Crystal  Space group  Functional  γ_surf [J/m^2]
SrCu2Si(0001) surface  R-3m, #166  r²SCAN  0.88